Simulation summary

KHg2InBr8 (#2) | r2SCAN+rVV10 | Bader partial charge averaged over K sites 0.85 e | Bader partial charge averaged over Hg sites 0.73 e | Bader partial charge averaged over In sites 1.52 e | Bader partial charge averaged over Br sites -0.48 e